[RPBE on r2SCAN+rVV10 geometries] tetragonal P4mm PbZr₀.₅Ti₀.₅O₃(001) slab between two Ni-terminated NiAl(001) contacts held at the same potential, 17 cation planes thick, ending in PbO, ordered alloy, CsCl-type NiAl strained to fit the film, abrupt single-domain model (remark: the same calculation in r2SCAN+rVV10 missed its lab check; includes any change in the interface's bonding): electron barrier with polarization pointing away from the electrode minus that with it pointing toward the electrode = 0.71 eV
[r²SCAN] an extra Sn atom in amorphous Si2N2O, charge +1, Fermi level at mid-gap, mean over cells' lowest sites (remark: not checked against measurements; a learned potential made the glass; the guest binds to a flaw of the glass in some cells): heat of solution relative to bulk Sn = 2.57 eV, solution energy with a gas-phase Sn atom as reference = -0.56 eV
[HSE06 on r2SCAN geometries] amorphous In-Ga-Zn oxide (In:Ga:Zn = 2:3:1), O atom (bonded to 1 In and 2 Ga; to 2 In and 2 Ga without the defect; 3.09 Å from the defect) at an O vacancy (charge 0; the missing O was bonded to 3 In; nearest metals In at 1.4 Å, In at 2.1 Å, In at 2.2 Å, Ga at 3.1 Å and Zn at 3.3 Å) (remark: such values missed their lab check; a learned potential made the glass): ¹⁷O NMR quadrupolar coupling parameter C_Q = 4.95 MHz
[HSE06-D3(BJ)//r2SCAN+rVV10 with a CCSD(T) cluster correction] (0001) surface of β-Si₃N₄ terminated by NH₂ (6.0 nm⁻²) and NH (6.0 nm⁻²), etch step (*N)2(*NH)Si(OCH3) + H2O(g) → (*N)2(*NH)Si(OH) + CH3OH(g) (H2O replacing OCH3), simulation cell of 1.50 nm² (remark: r2SCAN+rVV10 missed its lab check on barriers; a lower path may exist): activation energy E_a with respect to the adsorbed reactant state = 2.71 eV, transition-state energy relative to the separated reactants = 2.24 eV, backward activation energy E_a,b (adsorbed products as reference) = 3.00 eV
[ωB97M-V//ωB97X-D3(BJ)] the gas-phase dissociation Zr(NHtBu)(OMe)3⁺ → Zr(OMe)3 + NHtBu⁺ (rearranged) (remark: not checked against measurements): dissociation energy (T = 0 K) = 1.54 eV
[harmonic transition-state theory on optB88-vdW//rev-vdW-DF2] reaction Rh(acac)(CO)2* → Rh(acac)(CO)* + CO* on Rh(211) precovered with 1.7 acac per nm², 1.78 nm² cell, acac: acetylacetonate (remark: the same calculation in rev-vdW-DF2 missed its lab check on clean surfaces' barriers; may be too fast, as any rise to the separated fragments isn't counted): lg(k_fwd/s⁻¹) at 200 °C = 6.8, lg(k_fwd/s⁻¹) at 300 °C = 7.7, lg(k_fwd/s⁻¹) at 400 °C = 8.4
[r2SCAN+rVV10] F-terminated α-quartz SiO₂(0001) (9.7 F/nm²), etch step (*O)2SiF2 + HF(g) + NH3(g) → (*O)SiF3 + *OH + NH3(g) (HF breaking the Si-O back bond, with NH3 as the proton's relay), simulation cell of 1.44 nm²: zero-point contribution to ΔE_rxn from separated reactants to separated products = 0.09 eV
[r2SCAN molecular dynamics] initially bare monoclinic HfO2(-111), then modified (O replaced by 2 Cl: 0.8 per nm²), recoil ejection of Hf from the surface, kick along the outward normal to the Hf atom, which has 5 Hf-O and 2 Hf-Cl bonds to the surface and lies 1.77 Å below the highest atom, 1.31 nm² cell at 0 K (remark: not checked against measurements; may be off, as the trajectory didn't conserve energy well; it passes close to another atom; from the kinematics of one elastic head-on hit from behind, so not a sputtering threshold): binary-collision lower limit on the He ion energy needed for the threshold recoil = 290 eV, binary-collision lower limit on the Ne ion energy needed for the threshold recoil = 68.2 eV, binary-collision lower limit on the Ar ion energy needed for the threshold recoil = 41.6 eV, binary-collision lower limit on the Kr ion energy needed for the threshold recoil = 28.6 eV, binary-collision lower limit on the Xe ion energy needed for the threshold recoil = 25.5 eV, threshold electron energy for knock-on ejection = 1020 keV
[PBEsol + Kubo-Greenwood] Nb₃Al [No. 223], vacancies created by randomly removing Nb atoms, concentration 8% on the niobium sublattice, 6.2 per 100 sites overall, frozen ions, orientationally averaged: electrical resistivity in the T → 0 limit = 78.8 micro-ohm cm, residual resistivity per unit defect concentration = 13 μΩ cm per % of sites
[r²SCAN] 3C-SiC (F-43m) with Be on 3.12% of the C sites (1.5×10²¹ cm⁻³), periodic array of neutral dopants, at the undoped r2SCAN lattice, site symmetry -42m, no spin-orbit coupling (remark: not checked against measurements; another form is close in energy, and other methods may prefer it; the valence band edge is ill-defined): calculated mean energy of the 2nd-lowest spin-minority impurity band within the band gap above the VB edge = 1.55 eV, calculated E_min − E_VBM of the second-lowest minority-spin in-gap impurity band = 1.25 eV, calculated second-lowest minority-spin in-gap impurity band, top above E_VBM = 1.81 eV, electron occupancy of the next-to-lowest minority-spin impurity band in the gap = 0.0 %, Be share of the second-lowest minority-spin impurity band in the gap = 25 %, neighbor-atom character around Be of the second-lowest in-gap impurity band in the minority-spin channel = 33 %
[HSE06 on r2SCAN+rVV10 geometries] HfO₂ (polar orthorhombic, No. 29) doped with La on 3.12% of cation sites and H on 1.56% of anion sites, zero external stress, single Hf₃₁LaO₆₃H SQS cell, lowest-lying free (unconstrained) switching path found, 32-f.u. cell: calculated bandgap (at the transition state) = 5.81 eV
[BEEF-vdW on rev-vdW-DF2 geometries] pristine Ir(111), ordered monolayer of the thiol C12H23F3S (R-SH → RS* + ½ H2, R = 12,12,12-trifluorododecyl) (remark: this kind of calculation missed its lab check): coverage Γ of lowest E per molecule (tested at 3.14, 3.93 and 4.49) = 3.93 molecules/nm²
[HSE06] ordered Hf₀.₅Zr₀.₅O₂ [No. 65], substitutional Cd impurity at the Hf site: max. stable charge state q = 2 e, lowest charge state that is stable = -2 e
[HSE06] ordered AlSb₀.₅As₀.₅ [No. 115], interstitial W atom, chemically ordered alloy (remark: a lower state may be missing; a further charge may be stable; this method missed its lab check): lowest charge state that is stable = 0.00 e
[rev-vdW-DF2] SiH₂I₂* → SiH₂I* + I* on the Si-terminated CoSi₂(111) surface with 0.7 iPr-DAD/nm² preadsorbed, 1.49 nm² cell, iPr-dad: 1,4-diisopropyl-1,4-diazabutadiene (remark: not checked against measurements): reaction energy at infinite separation of the adsorbed species = -1.48 eV
[r²SCAN] W [No. 229], ordered alloy with nickel at a site fraction x = 1/16 on the tungsten sublattice, W₁₅Ni cell in Pm-3m, no net charge, uniaxial-stress tension in [100], other stress components zero: transverse strain along [010] at 1% tensile strain = -0.3 %, transverse strain along [010] at 2.5% tensile strain = -0.7 %, transverse strain along [010] at 5% tensile strain = -1.5 %, transverse strain along [010] at 7.5% tensile strain = -2.2 %, transverse strain along [010] at 10% tensile strain = -3.0 %, transverse strain along [010] at 12.5% tensile strain = -3.9 %